Crystal & Case & Method & Shortest C-W distance from the solute [Å] & Bader charge of the C solute [e] & Voronoi volume of the C solute [Å³] \\
\hline
sigma-9 (114)[11̄0] symmetric tilt grain boundary in bcc W containing C & solute at its minimum-energy site, area per solute 0.85 nm² & r2SCAN & 2.19 & -1.65 & 10.4 \\